- SrZnO2 in P3121, no. 152, phosphorus substituting for oxygen, 1 out of 18: r2SCAN meta-GGA total spin moment per cell 1 Bohr magnetons, largest single-site spin moment (m_max) 0.377 Bohr magnetons